Calculated properties

Compound & Symmetry & System & Method & Remark & top zone-centre optical mode [cm-1] \\
\hline
TaNbMo$_6$ & P4/mmm & +2% biaxial strain in the (100) plane, other dimensions held & PET-MAD-S 1.6 (machine-learned potential) & without LO-TO splitting & 216 \\